First-principles data

H/Ru(0001) (1 ML, fcc hollow), N atom (in NH; bonded to H, and to 3 Ru of the surface) of reacted atomic N (turned into NH (with H from the slab, on Ru)), 0.99 nm⁻² coverage; r2SCAN+rVV10 (remark: other products may be lower); d(N–H) 1.02 Å; shortest N–Ru bond length to the surface 1.99 Å; longest adsorbate–surface N–Ru bond 2.00 Å; z coordinate relative to the highest non-hydrogen atom of the slab without adsorbate 1.4 Å
a-Al2O3 (7.2 OH/nm²), N atom (in NH2; bonded to 2 H, and to O of the surface; accepting an H bond from O) of reacted NH (turned into NH2 (with H from the slab, on O)), 0.90 nm⁻² coverage; r2SCAN+rVV10 (remark: one small patch, and a learned potential made the glass; the surface is metastable, as it has a lower form; other products may be lower); d(N–H) 1.02 Å; adsorbate–substrate bond distance d(N–O) 1.43 Å; H-bond distance as acceptor, measured to the H on the donor O 1.66 Å; z coordinate relative to the highest non-hydrogen atom of the slab without adsorbate 0.3 Å
Si(100)-(2×1), with one Cl on each dimer atom, N atom (bonded to 2 H and C, and to Si of the surface; donating an H bond to Cl) of intact adsorbed BuNH2, coverage 0.85 per nm²; r2SCAN+rVV10; d(N–H) 1.02 Å; d(N–C) 1.50 Å; adsorbate–substrate bond distance d(N–Si) 1.95 Å; H-bond distance between its own H and the accepting Cl atom 2.48 Å; z coordinate relative to the highest non-hydrogen atom of the slab without adsorbate 0.0 Å
α-cristobalite SiO2(101) slab with single (Q3) silanols at a coverage of 4.9 nm⁻², N atom (in AlClH2N; bonded to 2 H and Al; accepting an H bond from O) of the adsorbed product of the step O-AlCl2* + NH3 → O-AlCl(NH2)* + HCl (earlier: AlCl3 monomer binds at O-H and loses Cl as HCl), 0.61 nm⁻² coverage; r2SCAN+rVV10 (remark: the product may have lower forms); d(N–H) 1.01 Å; d(N–Al) 1.82 Å; H-bond distance as acceptor, measured to the H on the donor O 1.72 Å; z coordinate relative to the highest non-hydrogen atom of the slab without adsorbate 1.5 Å
bare (111)-oriented rhodium surface, N atom (bonded to H and 2 Si) of intact adsorbed SiMe3(NHSiMe3), 1.01 nm⁻² coverage; r2SCAN+rVV10 (remark: at best metastable, as a reacted form is lower); d(N–H) 1.02 Å; smallest bonded N–Si distance 1.73 Å; maximum N–Si bond length 1.74 Å; z coordinate relative to the highest non-hydrogen atom of the slab without adsorbate 3.5 Å
amorphous Si3N4 with 4.3 NH2 and 4.3 NH per nm², surface N atom (bonded to H and 2 Si, and to Al of the adsorbate; 1.0 Å below the adsorbate-free surface's top heavy atom) beside intact adsorbed AlEt3, coverage 0.86 per nm²; r2SCAN+rVV10 (remark: one small patch, and a learned potential made the glass; the surface is metastable, as it has a lower form); d(N–H) 1.03 Å; smallest bonded N–Si distance 1.81 Å; maximum N–Si bond length 1.82 Å; N–Al bond length to the adsorbate 2.01 Å
AlN(10-10) surface with every topmost Al capped by one NH2 and every topmost N by one H, surface N atom (bonded to 2 H and Al, and to Mo of the adsorbate; 0.1 Å above the adsorbate-free surface's top heavy atom) beside the adsorbed product of the step N-H* + MoO2Cl2 → N-MoO2Cl* + HCl, 1.08 nm⁻² coverage; r2SCAN+rVV10 (remark: the product may have lower forms); d(N–H) 1.02 Å; d(N–Al) 1.90 Å; N–Mo bond length to the adsorbate 2.30 Å
gaseous tert-butylhydrazine (tBuNHNH2), N atom (bonded to H, N and C), isolated molecular species; r2SCAN+rVV10; d(N–H) 1.02 Å; bond length d(N-N) 1.43 Å; d(N–C) 1.48 Å
hydroxylated monoclinic HfO2(-111) surface (2.3 terminal OH/nm², 2.3 bridging OH/nm²), N atom (bonded to H, C and N; donating an H bond to O) of intact adsorbed 1,2,4-triazole, 0.76 nm⁻² coverage; r2SCAN+rVV10; d(N–H) 1.03 Å; d(N–C) 1.33 Å; bond length d(N-N) 1.35 Å; H-bond distance between its own H and the accepting O atom 1.83 Å; z coordinate relative to the highest non-hydrogen atom of the slab without adsorbate 1.0 Å
hydroxylated monoclinic ZrO2(-111), with 4.5 bridging OH per nm², N atom (in C11H24HfN3; bonded to H, 2 C and Hf; donating an H bond to O) of reacted HfCp(NMe2)3 (turned into C11H24HfN3 (with H from the slab, on O)), coverage 0.75 per nm²; r2SCAN+rVV10 (remark: other products may be lower); d(N–H) 1.05 Å; d(N–C) 1.47 Å; d(N–Hf) 2.42 Å; H-bond distance between its own H and the accepting O atom 1.65 Å; z coordinate relative to the highest non-hydrogen atom of the slab without adsorbate 2.2 Å
pristine CoSi2(111) terminated by a complete Si–Co–Si triple layer, N atom (in C8H21N2Si; bonded to H, C and Si) of reacted SiH2(NHtBu)2 (split into C8H21N2Si (on Co and Si) and H (on Co and Si)), 0.91 nm⁻² coverage; r2SCAN+rVV10 (remark: other products may be lower); d(N–H) 1.01 Å; d(N–C) 1.48 Å; d(N–Si) 1.71 Å; z coordinate relative to the highest non-hydrogen atom of the slab without adsorbate 2.8 Å
GaN(10-10), with one NH2 on each top Ga and one H on each top N, surface N atom (bonded to H and 3 Ga; donating an H bond to N; 1.8 Å below the surface's top heavy atom; one of 6 alike); r2SCAN+rVV10; d(N–H) 1.03 Å; smallest bonded N–Ga distance 1.94 Å; maximum N–Ga bond length 1.96 Å; H-bond distance between its own H and the accepting N atom 2.28 Å
bare W(110), N atom (bonded to H and 2 C, and to W of the surface) of intact adsorbed imidazole, coverage 0.88 per nm²; r2SCAN+rVV10; d(N–H) 1.02 Å; smallest bonded N–C distance 1.49 Å; maximum N–C bond length 1.51 Å; adsorbate–substrate bond distance d(N–W) 2.20 Å; z coordinate relative to the highest non-hydrogen atom of the slab without adsorbate 2.1 Å
bare (111)-oriented iridium surface, N atom (in C4H13NSi2; bonded to H and 2 Si, and to Ir of the surface) of reacted SiMe3(NHSiMe3) (split into C4H13NSi2 (on Ir) and 2 × CH3 (on Ir)), 0.98 nm⁻² coverage; r2SCAN+rVV10 (remark: other products may be lower); d(N–H) 1.02 Å; d(N–Si) 1.79 Å; adsorbate–substrate bond distance d(N–Ir) 2.16 Å; z coordinate relative to the highest non-hydrogen atom of the slab without adsorbate 2.2 Å
bare Mo(110), N atom (in H3N2; bonded to H and N, and to 2 Mo of the surface) of the adsorbed product of the step N2H4 → NHNH2* + H* (N2H4 dissociates at a bond to H), coverage 0.89 per nm²; r2SCAN+rVV10 (remark: the product may have lower forms); d(N–H) 1.02 Å; bond length d(N-N) 1.45 Å; shortest N–Mo bond length to the surface 2.13 Å; longest adsorbate–surface N–Mo bond 2.21 Å; z coordinate relative to the highest non-hydrogen atom of the slab without adsorbate 1.7 Å
bare TiN(100) surface, N atom (bonded to 2 H and C, and to Ti of the surface) of intact adsorbed aniline, 0.86 nm⁻² coverage; r2SCAN+rVV10; d(N–H) 1.01 Å; d(N–C) 1.41 Å; adsorbate–substrate bond distance d(N–Ti) 2.37 Å; z coordinate relative to the highest non-hydrogen atom of the slab without adsorbate 2.3 Å